r2SCAN predicts that Mn2Al3Si2 (I4/mmm) has a calculated electronic band gap of 0.00 eV.
r2SCAN+U+rVV10 predicts that V(OH)2 (P-3m1) has a calculated electronic band gap of 1.74 eV.
PBE gives YIr2BeB (F222) a calculated electronic band gap of 0.00 eV.
HSE06 gives RbCuGeS3 (P222_1) a calculated electronic band gap of 2.23 eV.
HSE06 gives LuBiF6 (P-6) a calculated electronic band gap of 6.83 eV.
HSE06 predicts that Sn2P2S6 (Cc) has a calculated electronic band gap of 2.75 eV.
HSE06 predicts that Ra2BaWO6 (Fm-3m) has a calculated electronic band gap of 4.08 eV.
HSEsol predicts that KAu3S2 (P6_3/mmc) has a calculated electronic band gap of 1.76 eV.
r2SCAN predicts that Sr2CuH6 (Fm-3m) has a calculated electronic band gap of 0.00 eV.
r2SCAN predicts that LaGdPtTe3 (Cmcm) has a calculated electronic band gap of 0.15 eV.
HSE06 predicts that Rb3TeBr (P4/nmm) has a calculated electronic band gap of 2.71 eV.
r2SCAN+rVV10 gives ReCl2F2 (I4/mmm) a calculated electronic band gap of 1.24 eV.
HSE06 gives SrThF6 (C2/m) a calculated electronic band gap of 8.95 eV.
HSE06 gives K3TaS4 (I-43m) a calculated electronic band gap of 3.48 eV.
HSEsol predicts that Li3Nb3Se2S4 (P-62m) has a calculated electronic band gap of 0.85 eV.
HSE06 gives LuAgS2 (I4_1md) a calculated electronic band gap of 1.89 eV.
DD-RSH-CAM with spin-orbit coupling gives Cs2CaBr4 (I4/mmm) a calculated electronic band gap of 7.50 eV.
HSE06 gives Cu3PSe3S (Pmn2_1) a calculated electronic band gap of 1.37 eV.
DD-r2SCANH with spin-orbit coupling predicts that ZnP2O6 (C2) has a calculated electronic band gap of 9.39 eV.
HSE06 predicts that InRe3Se4Br2 (P-1) has a calculated electronic band gap of 1.87 eV.
r2SCAN+U predicts that MgFeMo2O8 (P1) has a calculated electronic band gap of 1.25 eV.
HSE06 predicts that NiMn2Se3 (P6_3/mcm) has a calculated electronic band gap of 1.73 eV.
PBE gives Cs4SrMnS4 (I222) a calculated electronic band gap of 1.68 eV.
HSE06 gives CuCdPS4 (I-4) a calculated electronic band gap of 3.11 eV.